Calculations on In-on-Si substitutional defect near the amorphous SiO₂/amorphous InGaZnO₄ heterointerface (within a-SiO₂, 5.8 Å beyond interface 2, first shell of 4 O) with r2SCAN meta-GGA (remark: one site in one model; shallow levels aren't counted) yield an equilibrium charge state for E_F = E_VBM of a-InGaZnO₄ of 2 e and a defect charge state with the Fermi level at the conduction band edge of amorphous InGaZnO₄ of -1 e.
With TASK, we obtain for an Al vacancy with added H near the interface of amorphous Al2O3 on amorphous InGaZnO4 (1.8 Å into the amorphous Al2O3 from interface 1) (remark: one site in one model; shallow levels aren't counted; the passivant doesn't stay bonded at the defect; its depth differs with its charge) an equilibrium charge state for E_F = E_VBM of a-InGaZnO₄ of 0.00 e and a defect charge state with the Fermi level at the conduction band edge of amorphous InGaZnO₄ of -2 e.